Calculated properties

Q: What does r2SCAN meta-GGA give for La2NiRh4Sb3 (P-4m2)?
A: The stiffness matrix element C11 is 171 GPa, the stiffness matrix element C12 is 79.8 GPa, the stiffness matrix element C13 is 118 GPa, the stiffness matrix element C33 is 185 GPa, the stiffness matrix element C44 is 45.3 GPa and the stiffness matrix element C66 is 27.0 GPa.

Task: estimate the r2SCAN meta-GGA result for Sn2Ni9Nb (P4/mmm, No. 123).
Answer: bulk elastic modulus 198 GPa

Task: estimate the r2SCAN meta-GGA result for Sr2Pd4InAs3 (P-4m2).
Answer: resistivity–mean free path product along the worst axis 23.3 ×10⁻¹⁶ Ω m²

Q: What does r2SCAN meta-GGA give for PdLaSi2 (Cmcm, No. 63)?
A: The V_zz at the La nucleus is 3.89 ×10²¹ V/m², the EFG asymmetry parameter η at the La site is 0.38, the La quadrupolar coupling constant C_Q (absolute value) is 19.4 MHz, the max. NQR freq. (La) is 4.09 MHz, the V_zz at the Pd nucleus is 2.48 ×10²¹ V/m² and the EFG asymmetry parameter η at the Pd site is 0.60.

Task: estimate the r²SCAN+rVV10 result for SnBa2S4 (Pna21, No. 33).
Answer: stiffness matrix element C44 19.1 GPa, stiffness matrix element C55 11.6 GPa and stiffness matrix element C66 16.1 GPa

Task: estimate the r²SCAN+rVV10 result for FeCrSe4 (C2/m).
Answer: stiffness matrix element C44 23.2 GPa, stiffness matrix element C55 13.8 GPa, stiffness matrix element C66 13.4 GPa, stiffness matrix element C15 0.4 GPa, stiffness matrix element C25 -8.9 GPa and stiffness matrix element C35 6.8 GPa

Q: What does r²SCAN+rVV10 give for ScPSe3S (P-1)?
A: The stiffness matrix element C44 is 6.2 GPa, the stiffness matrix element C55 is 10.2 GPa, the stiffness matrix element C66 is 18.8 GPa, the stiffness matrix element C14 is 1.7 GPa, the stiffness matrix element C15 is -3.9 GPa and the stiffness matrix element C16 is -17.9 GPa.

Q: What does r2SCAN meta-GGA give for Ca2Cu2Ge3 (Cmcm)?
A: The 450 nm reflectance is 48 %, the 550 nm reflectance is 44 %, the 633 nm reflectance is 39 % and the 650 nm reflectance is 38 %.